Computed values

[PBEsol+D3] ordered InSe0.5S0.5 in R3m: min. optical phonon freq. at Γ (imag. as negative) = 42.36 cm^-1
[DFT-HSE06] ordered W0.25Mo0.75S1.5Se0.5 in Imm2: calculated energy gap = 1.17 eV
[PET-OMat-S (machine-learned potential)] calcite-type InBO3 in R-3c, -1% uniaxial strain along [1-100]: E(ε) − E(0) = 0.738 meV atom⁻¹, applied uniaxial stress (σ > 0 for tension) = -2.118 GPa
[DFT-HSE06] wolframite-type nickel(II) molybdate: atomic volume = 10.6 A^3/atom
[DFT (LDA)] AgLi3Sr4Te4F4 in I-42m, uniaxial [110] strain of -2%: calculated minimum vertical band gap = 2.195 eV
[DFT-r2SCAN] Rb2MnBr4 in Fmmm, +2% uniaxial strain along [001]: a-axis length = 7.501 Å, lattice parameter b = 7.504 Å, lattice parameter c = 17.33 Å, mass density = 3.714 g/cc, average nearest-neighbor distance = 2.914 Å, distance from bromine to the closest atom in its first coordination shell = 2.653 Å
[DFT-PBEsol] Cd4ZnSeTe4 in Cm (remark: without LO-TO splitting): ω_max(Γ) = 201 cm^-1
[DFT-r2SCAN] Hg3CdBe3S7 in R3m, uniaxial [0001] strain of +0.5%: atomic volume = 20.6 A^3/atom
[SevenNet-0 (machine-learned potential)] MoTi4N5 in I4/mmm: c44 = 60.97 GPa, VRH Poisson's ratio = 0.330, v_L (polycrystal) = 8.254 km/s, transverse wave speed c_T in a polycrystalline solid = 4.157 km/s, Θ_D (elastic) = 650.1 K
[PET-OMAD-S (machine-learned potential)] ordered Hg0.75Cd0.25S in Amm2: atomic volume = 25.2 A^3/atom
[DFT-r2SCAN] ordered Hf0.5Zr0.5TiPd in I4/mmm, I4/mmm configuration, 80% heteroatomic pairs: electronic density of states near the Fermi level (within about 0.4 eV) = 0.703 states/eV per atom, configurational energy relative to the ordered I4/mmm structure containing 100% unlike pairs = 0.113 meV atom⁻¹
[DFT-r2SCAN] Sb4Te3 in R-3m, strained +5.4% in shear between [11-20] and [0001]: E(ε) − E(0) = 6.216 meV atom⁻¹, shearing stress (τ) = 1.081 GPa